{"compound": "wurtzite GaN with In on 33.3% of the cation sites", "system": "(0001) film at +1% biaxial strain, one quasi-random Ga32In16N48 cell", "method": "r2SCAN+rVV10", "mean Born effective charge of Ga (perpendicular to c) [e]": 2.71, "mean Born effective charge of Ga (along c) [e]": 2.81, "mean Born effective charge of In (perpendicular to c) [e]": 2.79, "mean Born effective charge of In (along c) [e]": 2.98, "mean Born effective charge of N (perpendicular to c) [e]": -2.74, "mean Born effective charge of N (along c) [e]": -2.87}
{"compound": "ZrO₂:Ga (Pca2₁, 6.25% cation-site substitution, 1.56% of O sites vacant for charge balance)", "system": "(111) film at 0% biaxial strain, one quasi-random Zr30Ga2O63 cell", "method": "r2SCAN+rVV10", "mean Born effective charge of Ga [e]": 3.50, "mean Born effective charge of Zr [e]": 5.34, "mean Born effective charge of O [e]": -2.65}
{"compound": "lanthanum-doped wurtzite GaN (8.33% of cation sites)", "system": "(0001) film at +1% biaxial strain, one quasi-random Ga44La4N48 cell", "method": "r2SCAN+rVV10", "mean Born effective charge of Ga (perpendicular to c) [e]": 2.68, "mean Born effective charge of Ga (along c) [e]": 2.79, "mean Born effective charge of La (perpendicular to c) [e]": 3.87, "mean Born effective charge of La (along c) [e]": 4.02, "mean Born effective charge of N (perpendicular to c) [e]": -2.78, "mean Born effective charge of N (along c) [e]": -2.89}
{"compound": "wurtzite GaN co-doped with Ca (16.7% of cation sites) and Ti (16.7% of cation sites)", "system": "(0001) film at +2% biaxial strain, one quasi-random Ga32Ca8Ti8N48 cell", "method": "r2SCAN+rVV10", "mean Born effective charge of Ga (perpendicular to c) [e]": 2.79, "mean Born effective charge of Ga (along c) [e]": 2.85, "mean Born effective charge of Ca (perpendicular to c) [e]": 2.20, "mean Born effective charge of Ca (along c) [e]": 2.37, "mean Born effective charge of Ti (perpendicular to c) [e]": 3.47, "mean Born effective charge of Ti (along c) [e]": 3.79}
{"compound": "wurtzite GaN co-doped with Zn (4.17% of cation sites) and Si (4.17% of cation sites)", "system": "stress-free, one quasi-random Ga44Zn2Si2N48 cell", "method": "r2SCAN+rVV10", "mean Born effective charge of Ga (perpendicular to c) [e]": 2.64, "mean Born effective charge of Ga (along c) [e]": 2.77, "mean Born effective charge of Zn (perpendicular to c) [e]": 1.86, "mean Born effective charge of Zn (along c) [e]": 2.02, "mean Born effective charge of Si (perpendicular to c) [e]": 3.12, "mean Born effective charge of Si (along c) [e]": 3.24}
{"compound": "wurtzite GaN with Ca on 25% of the cation sites and Zr on 25% of the cation sites", "system": "stress-free, one quasi-random Ga24Ca12Zr12N48 cell", "method": "r2SCAN+rVV10", "mean Born effective charge of Ga (perpendicular to c) [e]": 2.78, "mean Born effective charge of Ga (along c) [e]": 2.85, "mean Born effective charge of Ca (perpendicular to c) [e]": 2.20, "mean Born effective charge of Ca (along c) [e]": 2.30, "mean Born effective charge of Zr (perpendicular to c) [e]": 3.77, "mean Born effective charge of Zr (along c) [e]": 4.05}
{"compound": "wurtzite GaN co-doped with Li (12.5% of cation sites) and Si (25% of cation sites)", "system": "stress-free, one quasi-random Ga30Si12Li6N48 cell", "method": "r2SCAN+rVV10", "mean Born effective charge of Ga (perpendicular to c) [e]": 2.64, "mean Born effective charge of Ga (along c) [e]": 2.78, "mean Born effective charge of Li (perpendicular to c) [e]": 0.92, "mean Born effective charge of Li (along c) [e]": 0.99, "mean Born effective charge of Si (perpendicular to c) [e]": 3.18, "mean Born effective charge of Si (along c) [e]": 3.22}
{"compound": "monoclinic (P21/c) Hf0.5Zr0.5O2 with Ga on 6.25% of the cation sites and compensating vacancies on 1.56% of the O sites", "system": "stress-free, one quasi-random Hf15Zr15Ga2O63 cell", "method": "r2SCAN+rVV10", "mean Born effective charge of Ga [e]": 3.49, "mean Born effective charge of Hf [e]": 5.13, "mean Born effective charge of Zr [e]": 5.23, "mean Born effective charge of O [e]": -2.58}
{"compound": "polar orthorhombic (Pca21) ZrO2 with Ga on 6.25% of the cation sites and compensating vacancies on 1.56% of the O sites", "system": "stress-free, one quasi-random Zr30Ga2O63 cell", "method": "r2SCAN+rVV10", "mean Born effective charge of Ga [e]": 3.50, "mean Born effective charge of Zr [e]": 5.34, "mean Born effective charge of O [e]": -2.65}
{"compound": "Hf₀.₅Zr₀.₅O₂:Ga (Pca2₁, 12.5% cation-site substitution, 3.12% of O sites vacant for charge balance)", "system": "(001) film at 0% biaxial strain, one quasi-random Hf14Zr14Ga4O62 cell", "method": "r2SCAN+rVV10", "mean Born effective charge of Ga [e]": 3.44, "mean Born effective charge of Hf [e]": 5.16, "mean Born effective charge of Zr [e]": 5.25, "mean Born effective charge of O [e]": -2.57}
{"compound": "wurtzite GaN co-doped with Zn (16.7% of cation sites) and Zr (16.7% of cation sites)", "system": "(0001) film at +2% biaxial strain, one quasi-random Ga32Zn8Zr8N48 cell", "method": "r2SCAN+rVV10", "mean Born effective charge of Ga (perpendicular to c) [e]": 2.75, "mean Born effective charge of Ga (along c) [e]": 2.85, "mean Born effective charge of Zn (perpendicular to c) [e]": 1.96, "mean Born effective charge of Zn (along c) [e]": 2.05, "mean Born effective charge of Zr (perpendicular to c) [e]": 3.88, "mean Born effective charge of Zr (along c) [e]": 4.54}
{"compound": "scandium-doped wurtzite GaN (8.33% of cation sites)", "system": "(0001) film at +2% biaxial strain, one quasi-random Ga44Sc4N48 cell", "method": "r2SCAN+rVV10", "mean Born effective charge of Ga (perpendicular to c) [e]": 2.68, "mean Born effective charge of Ga (along c) [e]": 2.79, "mean Born effective charge of Sc (perpendicular to c) [e]": 2.95, "mean Born effective charge of Sc (along c) [e]": 3.35, "mean Born effective charge of N (perpendicular to c) [e]": -2.70, "mean Born effective charge of N (along c) [e]": -2.84}